DFT results

1. NaRuWO6 (F-43m): DFT-r2SCAN volumetric mass density 6.09 g/cm³, energy above the lowest-energy combination of other phases 60 meV per atom, E_coh 5.37 eV per atom, total density of states (TDOS) at EF 0.10 per eV per atom
2. Cd1 Gd1 Ni4 (F-43m, no. 216): DFT-r2SCAN volumetric mass density 9.79 g/cm³, energy above the lowest-energy combination of other phases -28 meV per atom, E_coh 4.24 eV per atom, total density of states (TDOS) at EF 0.45 per eV per atom
3. Ca1 Cr1 H6 Na1 (F-43m, no. 216): DFT-r2SCAN volumetric mass density 2.13 g/cm³, E_coh 2.66 eV per atom
4. Cs1 P1 Ru1 (P4/nmm, no. 129): r2SCAN+rVV10 volumetric mass density 4.51 g/cm³, energy above the lowest-energy combination of other phases -44 meV per atom, E_coh 4.32 eV per atom, total density of states (TDOS) at EF 0.61 per eV per atom
5. Cu2 Ge1 Se3 (Pmm2, no. 25): DFT-r2SCAN volumetric mass density 5.53 g/cm³, E_coh 3.44 eV per atom, total density of states (TDOS) at EF 0.239 per eV per atom; vs experiment: Cu2 Ge1 Se3 (tetragonal): density 5.57 g/cm³ (directly measured)
6. Na1 O3 Ru1 (Pnma, no. 62): DFT-r2SCAN volumetric mass density 5.38 g/cm³, energy above the lowest-energy combination of other phases 30 meV per atom, E_coh 4.56 eV per atom
7. Os9Ir (R3m): DFT-r2SCAN volumetric mass density 22.51 g/cm³, energy above the lowest-energy combination of other phases 14 meV per atom, E_coh 8.01 eV per atom, total density of states (TDOS) at EF 0.63 per eV per atom
8. Ti2MoAl (I4/mmm): DFT-r2SCAN volumetric mass density 5.72 g/cm³, energy above the lowest-energy combination of other phases 7 meV per atom, E_coh 4.99 eV per atom, total density of states (TDOS) at EF 0.71 per eV per atom